Simulation summary

barium platinate (BaPtO3) [Pnma] by HSE06 -> calculated E_g (direct) 3.85 eV, calculated density 8.16 g/cc, E_hull (compound itself excluded from the hull) -67 meV/atom
InSn [P4/mmm] by r2SCAN+rVV10 -> calculated density 7.40 g/cc, E_hull (compound itself excluded from the hull) 90 meV/atom, cohesive energy of the solid 2.97 eV atom⁻¹, D(E_F) 0.47 per eV per atom